Computed values

the second transition state for NH₃-assisted hydrolysis of the Si–N bond in the silicon nitride cluster model Si(NH₂)₂F-NHSiH₃ in aqueous solution (3 further explicit waters, etchant at 1 mol/L, associative path; at this point: H transfer) was studied in ωB97M-V/SMD//B3LYP-D4, where its Wiberg bond index (WBI) for the Si-N bond to the departing group equals 0.74, its partial charge on the central Si from IAO population analysis equals 1.79 e and its IAO charge on the leaving N equals -1.18 e.
Within rev-vdW-DF2, a 3-atom Pt cluster on CH₃-terminated Si(111), with one CH₃ per top-layer Si atom (minimum-energy configuration found, non-reacted with the surface) (remark: the same calculation in r2SCAN+rVV10 missed its lab check; may include a change of the surface itself; rests on an intact structure that is metastable against reacting with the surface) is found to have an energy per atom relative to the bulk metal of 2.66 eV.
the aqueous cleavage of the Ge-Si bond of GeH-Si at a corner of a ten-atom cage cut from silicon and capped with H, as on a (111) face, with Si elsewhere (a cluster model of SiGe) by OH⁻ (reactants plus 3 explicit H2O, etchant conc. 1 M, direct non-adduct route) was studied in ωB97M-V/SMD//B3LYP-D4 (remark: this method missed its lab check), where its ΔG(separated reactants → reactant complex) at 25 °C equals 28.7 kJ mol⁻¹, its ΔG of the intermediate vs. separated reactants (bond broken, new group bound to the center, 25 °C) equals 106.6 kJ mol⁻¹, its G_rel of the 2nd TS (H transfer, 25 °C, reference: reactants at infinite separation) equals 128.3 kJ mol⁻¹ and its G(product complex) − G(separated reactants) at 25 °C equals 45.5 kJ mol⁻¹.
Within TASK, a near-interface Si DB (back bonds to 2 Si + 1 Ge) in nitrided SiO₂/strained Si₀.₇₅Ge₀.₂₅(110) (lattice-matched to Si) (at a depth of 1.0 Å in the Si₀.₇₅Ge₀.₂₅ from interface 2) (remark: one site in one model; one charge is only metastable; the same calculation in HSE06 failed its lab check on Si and SiC) is found to have a thermodynamic charge transition level ε(+1/0) referenced to the Si₀.₇₅Ge₀.₂₅ valence band maximum of -0.40 eV.
Within hybrid DFT (HSE06), C_O in monoclinic hafnium dioxide (charge +1, spin 1/2, on the O site with 3 Hf at a mean 2.08 Å, about C1 symmetry, nucleus: O with 3 Hf at 2.04 to 2.10 Å, 2.76 Å from the atom with the most spin) is found to have a ¹⁷O isotropic hyperfine coupling constant of -11.3 MHz, a ¹⁷O anisotropic hfi parameter (A∥ − a)/2 of -4.40 MHz, a Voronoi spin population of the atom of 0.028 electrons, a s-projected spin magnetization within the atom's PAW sphere of 0.001 electrons and a p contribution to the site's PAW-sphere spin magnetisation of 0.020 electrons.
Within r2SCAN + one-dimensional multiphonon theory with HSE06 coupling, As_N in beta-trisilicon tetranitride in P6₃/m (N site in a shell of 3 Si, mean radius 1.73 Å, charge states +2 and +1 with net moments of 0 μB and 1 μB respectively) (remark: one charge is never the lowest (negative U); from an extrapolated curve; other routes probably dominate; depends on where the coupling is taken; such values missed their lab check badly, and real capture can be far faster) is found to have an electron-capture cross section of the +2 charge state at 300 K, direct multiphonon process of 6.9e-21 cm².
gaseous RuO2H2 (name: dihydridodioxoruthenium) was studied in ωB97X-D3(BJ), where its zero-point energy equals 0.591 eV, its lowest harmonic frequency equals 286 cm⁻¹ and its maximum harmonic wavenumber ν̃_max equals 2257 cm⁻¹.
An O atom (bonded to 1 In, 1 Ga and 1 Zn; 3.28 Å from the defect) at an O vacancy holding one H (charge -1; as H on metal; the missing O was bonded to 1 In, 1 Ga and 1 Zn; nearest metals Zn at 1.5 Å, Ga at 1.9 Å, In at 2.2 Å, Zn at 2.7 Å and In at 3.1 Å) in amorphous InGaZnO₄ with a low mass density of 5.24 g cm⁻³ was studied in DFT (r2SCAN) (remark: such values missed their lab check; a learned potential made the glass; metals trap two of the electrons, and in HSE06 such forms are almost never as stable as charge +1), where its nuclear quadrupole coupling constant C_Q of ¹⁷O equals 4.93 MHz and its EFG asymmetry parameter η equals 0.55.